First-principles data

Q: What does transition-state theory with Eckart tunneling on ωB97M-V//ωB97X-D3(BJ) give for the vapor-phase conversion of MoBr4 into MoH(OH)Br4 via H2O oxidative addition (remark: this method missed its lab check on rates; a lower saddle may exist; needs a change of spin, so may be far slower; another path, which needs no crossing of spins, may set the rate; may be far slower at low pressure)?
A: The decadic logarithm of the fraction of reactive collisions for the singlet pathway in the infinite-pressure limit at 100 °C is -35.0, the decadic logarithm of the fraction of reactive collisions for the singlet pathway in the infinite-pressure limit at 200 °C is -28.5, the decadic logarithm of the fraction of reactive collisions for the singlet pathway in the infinite-pressure limit at 300 °C is -24.2 and the decadic logarithm of the fraction of reactive collisions for the singlet pathway in the infinite-pressure limit at 400 °C is -21.2.

Task: estimate the LAK with a full core hole on r2SCAN geometries result for an O atom (neighbours Ga at 1.94 Å (which has 5 O), Ga at 1.95 Å (5 O), In at 2.19 Å (6 O), In at 2.41 Å (5 O)) in non-crystalline In-Ga oxide of metal composition In:Ga = 1:5 (defect-free quenched configuration #1, spectral broadening 1 eV, measured ZnO peak used as the energy calibration standard) (remark: such values missed their lab check; a learned potential made the glass).
Answer: oxygen K-edge XAS onset (0.25 Mb cross-section threshold) 532.13 eV, intensity-weighted mean energy of the O K-edge absorption (528–548 eV) 538.70 eV, O K-edge XANES peak energy (peak 1 of 3) 534.0 eV, O K-edge absorption peak energy (2nd of 3 peaks) 536.8 eV and energy of the 3rd of 3 peaks in the O K-edge XAS spectrum 541.5 eV

Task: estimate the rev-vdW-DF2 result for the reaction Ru(Me-amd)2(CO)2* → Ru(Me-amd)2(CO)* + CO* on Al-terminated RuAl(100) precovered with 4.3 C2H5 per nm² (1.61 nm² cell, Me-amd: N,N'-dimethylacetamidinate) (remark: this method missed its lab check on clean surfaces' barriers; it binds differently on the clean surface).
Answer: change in transition-state energy from the clean surface, with both energies relative to the gas 2.18 eV

Q: What does HSE give for Ga on Hf's site near the interface of amorphous HfO2 on amorphous InGaZn4O7 (1.0 Å into the amorphous HfO2 from interface 1, at a site bonded to 7 O, Fermi level at the VBM of amorphous InGaZn4O7, against α-Ga and hcp Hf) (remark: one site in one model; includes a wider rearrangement of the stack; not converged with the cell's size; a hybrid's energy for a metal is a doubtful reference; not checked against measurements)?
A: The formation energy of the +1 charge state is 5.40 eV.